compound & system & method & remark & result \\
\hline
a-In–Ga–Zn–O with cation ratio In:Ga:Zn = 1:1:4 & Zn atom (with a share of the trapped electrons; neighbours O at 1.96, 1.99 and 2.04 Å; nearest metal Zn at 2.48 Å; 2.11 Å from the defect) at an O vacancy holding one H (charge -1; as H on metal; the missing O was bonded to 1 In, 1 Ga and 2 Zn; nearest metals Zn at 1.6 Å, In at 1.6 Å, Zn at 2.1 Å, Zn at 2.4 Å and Ga at 2.9 Å) & LAK ΔSCF on r2SCAN geometries & not checked against measurements; a learned potential made the glass; it may ionize in a larger cell; metals trap two of the electrons, and in HSE06 such forms are almost never as stable as charge +1; without the cell's charged background, about 0.2 eV higher per unit of positive charge & core-level Zn 2p binding-energy shift (relative to its element's mean in the defect-free film) -0.04 eV \\
a-InGaZnO4 (cooling rate 270 K/ps) & Zn atom (neighbours O at 1.88, 1.88 and 2.00 Å; nearest metal Ga at 3.11 Å; 2.64 Å from the defect) at interstitial H (charge +1; as a hydroxyl; nearest metals Zn at 2.6 Å, In at 2.6 Å, In at 2.7 Å, Ga at 3.4 Å and Ga at 3.4 Å) & r2SCAN ΔSCF & not checked against measurements; a learned potential made the glass; without the cell's charged background, about 0.2 eV higher per unit of positive charge & core-level Zn 2p binding-energy shift (relative to its element's mean in the defect-free film) 0.51 eV \\
amorphous oxide of In and Zn in the atomic ratio 1:5 & Zn atom (neighbours O at 1.87, 1.94, 1.94 and 2.08 Å; nearest metal Zn at 2.68 Å), quenched sample no. 1, free of defects & LAK ΔSCF on r2SCAN geometries & not checked against measurements; a learned potential made the glass & core-level Zn 2p binding-energy shift (relative to its element's mean in the defect-free film) -0.22 eV \\
amorphous oxide of In and Zn in the atomic ratio 5:1 & Zn atom (neighbours O at 1.93, 1.95 and 1.95 Å; H at 1.71 Å; nearest metal In at 2.92 Å; 1.71 Å from the defect) at an O vacancy holding one H (charge +1; as H on metal; the missing O was bonded to 1 In and 2 Zn; nearest metals In at 1.8 Å, Zn at 2.1 Å, Zn at 2.7 Å, In at 3.6 Å and In at 3.6 Å) & HSE06 ΔSCF on r2SCAN geometries & not checked against measurements; a learned potential made the glass; without the cell's charged background, about 0.2 eV higher per unit of positive charge & core-level Zn 2p binding-energy shift (relative to its element's mean in the defect-free film) 0.48 eV \\
a-Al2O3-coated a-InGaZn4O7 & Zn atom (bonded to 3 O at 1.86 to 1.95 Å; 3.1 Å from the defect's centre; 1.6 Å into the amorphous InGaZn4O7 from the interface) at an O vacancy with 2 N in place of 2 O beside it (charge +3; spin moment 1 μB; 1.3 Å into the amorphous Al2O3 from the interface) in a stack & r2SCAN ΔSCF on HSE06 geometries & atoms' shifts narrowly missed their lab check; one small model of the interface; the mean of any spin-split line; includes a wider rearrangement of the stack; atoms move off their sites & core-level Zn 2p binding-energy shift (relative to the same atom without the defect) 0.99 eV \\
amorphous In-Zn oxide (In:Zn = 1:3) & Zn atom (with a share of the trapped electrons; neighbours O at 1.85, 1.89 and 2.04 Å; nearest metal Zn at 2.61 Å; 1.92 Å from the defect) at an O vacancy (charge 0; the missing O was bonded to 1 In and 3 Zn; nearest metals Zn at 1.7 Å, In at 1.9 Å, Zn at 1.9 Å, Zn at 2.2 Å and Zn at 3.0 Å) & LAK ΔSCF on r2SCAN geometries & not checked against measurements; a learned potential made the glass; it may ionize in a larger cell & core-level Zn 2p binding-energy shift (relative to its element's mean in the defect-free film) -0.27 eV \\
amorphous oxide of Ga and Zn in the atomic ratio 1:5 & Zn atom (neighbours O at 1.96, 2.03, 2.04 and 2.07 Å; nearest metal Zn at 3.05 Å; 2.4 Å from the defect) at interstitial H (charge +1; as a hydroxyl; nearest metals Zn at 2.4 Å, Zn at 2.4 Å, Zn at 2.6 Å, Zn at 2.8 Å and Zn at 2.8 Å) & LAK ΔSCF on r2SCAN geometries & not checked against measurements; a learned potential made the glass; includes a lasting rearrangement of the glass; without the cell's charged background, about 0.2 eV higher per unit of positive charge & core-level Zn 2p binding-energy shift (relative to its element's mean in the defect-free film) 0.69 eV \\
wurtzite ZnO & Cd(Zn) defect, charge 0, atom: Zn with 4 O at 1.97 to 1.99 Å, 5.2 Å from the defect & r2SCAN ΔSCF & such values missed their lab check, which had only other elements & core-level Zn 2p binding-energy shift (relative to the perfect crystal) 0.05 eV; initial-state part of the Zn 2p shift (relative to the perfect crystal) 0.06 eV; final-state (screening) part of the Zn 2p shift (relative to the perfect crystal) -0.01 eV \\
a-In–Ga–Zn–O with cation ratio In:Ga:Zn = 5:1:3 & Zn atom (neighbours O at 2.06, 2.07, 2.10 and 2.22 Å; H at 1.72 Å; nearest metal Zn at 3.02 Å; 1.72 Å from the defect) at interstitial H (charge -1; as H on metal; nearest metals Zn at 1.7 Å, In at 2.0 Å, In at 3.0 Å, Zn at 3.1 Å and In at 3.5 Å) & LAK ΔSCF on r2SCAN geometries & not checked against measurements; a learned potential made the glass; usually not the lowest form at this charge; without the cell's charged background, about 0.2 eV higher per unit of positive charge & core-level Zn 2p binding-energy shift (relative to its element's mean in the defect-free film) -0.29 eV \\
amorphous In-Ga-Zn oxide (In:Ga:Zn = 2:1:1) & Zn atom (neighbours O at 1.94, 2.00 and 2.09 Å; H at 1.54 Å; nearest metal Ga at 3.03 Å; 1.54 Å from the defect) at interstitial H (charge -1; as H on metal; nearest metals Zn at 1.5 Å, Ga at 2.1 Å, In at 2.6 Å, In at 3.2 Å and Ga at 3.5 Å) & LAK ΔSCF on r2SCAN geometries & not checked against measurements; a learned potential made the glass; usually not the lowest form at this charge; without the cell's charged background, about 0.2 eV higher per unit of positive charge & core-level Zn 2p binding-energy shift (relative to its element's mean in the defect-free film) 0.08 eV \\
a-In–Ga–Zn–O with cation ratio In:Ga:Zn = 1:3:6 & metal with a share of the trapped electrons at an O vacancy holding one H (charge -1; with two electrons trapped on metals) & HSE06 ΔSCF on r2SCAN geometries & not checked against measurements; a learned potential made the glass; without the cell's charged background, about 0.2 eV higher per unit of positive charge; most sites may ionize in a larger cell; some sites include a lasting rearrangement of the glass; most sites are probably less stable than at charge +1 & core-level Zn 2p binding-energy shift (relative to its element's mean in the defect-free film, mean over 9 sites where that is Zn) -0.19 eV; core-level Zn 2p binding-energy shift (relative to its element's mean in the defect-free film, lowest of 9 sites where that is Zn) -0.89 eV; core-level Zn 2p binding-energy shift (relative to its element's mean in the defect-free film, highest of 9 sites where that is Zn) 0.33 eV \\
amorphous oxide of In and Zn in the atomic ratio 2:1 & Zn atom (neighbours O at 1.91, 1.96, 2.04 and 2.06 Å; nearest metal In at 3.02 Å; 2.45 Å from the defect) at interstitial H (charge +1; as a hydroxyl; nearest metals Zn at 2.4 Å, Zn at 2.5 Å, In at 2.6 Å, In at 2.7 Å and In at 2.9 Å) & HSE06 ΔSCF on r2SCAN geometries & not checked against measurements; a learned potential made the glass; without the cell's charged background, about 0.2 eV higher per unit of positive charge & core-level Zn 2p binding-energy shift (relative to its element's mean in the defect-free film) 0.47 eV \\
a-In–Ga–Zn–O with cation ratio In:Ga:Zn = 1:1:2 & Zn atom (neighbours O at 1.90, 1.96 and 2.00 Å; H at 1.64 Å; nearest metal Zn at 2.70 Å; 1.64 Å from the defect) at an O vacancy holding one H (charge -1; as H on metal; the missing O was bonded to 1 In, 1 Ga and 2 Zn; nearest metals In at 1.7 Å, In at 2.1 Å, Zn at 2.2 Å, Ga at 2.7 Å and Zn at 3.2 Å) & LAK ΔSCF on r2SCAN geometries & not checked against measurements; a learned potential made the glass; metals trap two of the electrons, and in HSE06 such forms are almost never as stable as charge +1; includes a lasting rearrangement of the glass; without the cell's charged background, about 0.2 eV higher per unit of positive charge & core-level Zn 2p binding-energy shift (relative to its element's mean in the defect-free film) -0.31 eV \\
a-In–Ga–Zn–O with cation ratio In:Ga:Zn = 2:1:2 & Zn atom (neighbours O at 1.90, 2.01 and 2.03 Å; H at 1.57 Å; nearest metal Zn at 2.79 Å; 1.57 Å from the defect) at an O vacancy holding one H (charge -1; as H on metal; the missing O was bonded to 1 In, 1 Ga and 2 Zn; nearest metals Ga at 1.5 Å, In at 1.9 Å, Zn at 2.2 Å, In at 3.0 Å and In at 3.6 Å) & LAK ΔSCF on r2SCAN geometries & not checked against measurements; a learned potential made the glass; metals trap two of the electrons, and in HSE06 such forms are almost never as stable as charge +1; without the cell's charged background, about 0.2 eV higher per unit of positive charge & core-level Zn 2p binding-energy shift (relative to its element's mean in the defect-free film) 0.17 eV \\
amorphous In-Ga-Zn oxide (In:Ga:Zn = 3:1:2) & Zn atom (neighbours O at 1.97, 1.99 and 1.99 Å; H at 1.63 Å; nearest metal Zn at 2.84 Å; 1.63 Å from the defect) at interstitial H (charge -1; as H on metal; nearest metals Zn at 1.6 Å, Zn at 1.7 Å, Ga at 3.1 Å, In at 3.3 Å and In at 3.3 Å) & HSE06 ΔSCF on r2SCAN geometries & not checked against measurements; a learned potential made the glass; usually not the lowest form at this charge; without the cell's charged background, about 0.2 eV higher per unit of positive charge & core-level Zn 2p binding-energy shift (relative to its element's mean in the defect-free film) -0.14 eV \\
amorphous Ga-Zn oxide (Ga:Zn = 1:2) & Zn atom (neighbours O at 2.05, 2.06, 2.09 and 2.12 Å; H at 1.64 Å; nearest metal Ga at 2.81 Å; 1.64 Å from the defect) at interstitial H (charge -1; as H on metal; nearest metals Zn at 1.6 Å, Zn at 1.8 Å, Ga at 2.8 Å, Ga at 2.9 Å and Ga at 3.1 Å) & r2SCAN ΔSCF & not checked against measurements; a learned potential made the glass; usually not the lowest form at this charge; without the cell's charged background, about 0.2 eV higher per unit of positive charge & core-level Zn 2p binding-energy shift (relative to its element's mean in the defect-free film) -0.28 eV \\